fcc Ir(100) with a single F adatom per supercell, A = 118 Å² per surface cell; PBEsol with spin–orbit coupling + Boltzmann transport (remark: the same calculation in r2SCAN missed its lab check); diffuse scattering fraction 1 - p (0 for specular scattering): 0.398; surface-scattering contribution to the resistivity–thickness product per surface, thick-film limit: 3.06 μΩ cm nm; diffuse scattering cross-section per defect, σ_diff: 15.3 Å²; excess ρ·t over the clean surface for a normalized defect density of 1 nm⁻²: 1.17 μΩ cm nm
Al-terminated CsCl-type NiAl(111) with one adsorbed H atom per cell, 128 Å² surface cell; r²SCAN + Boltzmann transport (remark: this method missed its lab check on pure metals); diffuse scattering fraction 1 - p (0 for specular scattering): 0.757; surface-scattering contribution to the resistivity–thickness product per surface, thick-film limit: 11.95 μΩ cm nm; diffuse scattering cross-section per defect, σ_diff: -2.3 Å²; excess ρ·t over the clean surface for a normalized defect density of 1 nm⁻²: -0.37 μΩ cm nm